Computed values

Within ωB97X-D3(BJ), gaseous HfCl(OMe)2⁻ (singlet, anion of: chlorodimethoxohafnium) is found to have a zero-point vibrational energy of 2.245 eV.
Hf silicate Hf-O scission by OH⁻ (Hf(OH)$_{3}$-OSi(OH)$_{3}$ cluster, aqueous phase) (hydrolysis in 1 M etchant with 3 extra explicit solvent waters) was studied in PBE0-D3(BJ)/SMD//B3LYP-D4 (remark: this method missed its lab check; the change with temperature is unreliable; the metal has fewer neighbors than in many solids, so may react far more easily than its film; the metal may hold too few waters; ωB97M-V's barriers on metals are below measured ones; forms with a further bridge, which can be much lower, were left out), where its log10 of the reaction rate per bond in 1/s from the Eyring equation at 80 °C with 1 M etchant equals 5.9.
Within r²SCAN+rVV10, the reaction [C4H9S]* + Hf(NEtMe)4 → NEtMe* + [C4H9S]Hf(NEtMe)3* (Hf(NEtMe)4 = tetrakis(ethylmethylamido)hafnium) at a full inhibitor layer of butanethiol (bound by BuSH → C4H9S* + ½ H2; 6.1 per nm²) on pristine Cu(111) (1.48 nm² surface unit cell) (remark: not checked against measurements; a product has no bond to the surface, and might desorb; a surface atom is drawn up, over an unknown barrier) is found to have a reaction energy from the separated reactants to the adsorbed products of 2.14 eV.
Interstitial N (N$_{\mathrm{i}}$) in monoclinic indium gallium zinc oxide (P2/m) (ordered cation arrangement, net magnetization 1 μB (q = +2), 2 μB (q = +1), local-minimum rather than ground-state structure for q = +2) was studied in HSE06 + one-dimensional multiphonon theory (remark: one charge is never the lowest (negative U); other routes probably dominate; such values missed their lab check badly, and real capture can be far faster), where its electron trapping cross-section at room temperature, direct multiphonon mechanism, trap charge +2 before capture equals 2.4e-16 cm², its electron trapping cross-section at 150 K, direct multiphonon mechanism, trap charge +2 before capture equals 2.9e-16 cm², its electron trapping cross-section at 450 K, direct multiphonon mechanism, trap charge +2 before capture equals 2.3e-16 cm², its electron trapping coefficient at room temperature via direct multiphonon emission, trap charge state +2 prior to capture equals 5.7e-09 cm³/s and its activation energy of the electron capture cross-section near 300 K, charge state +2 equals 0.00 eV.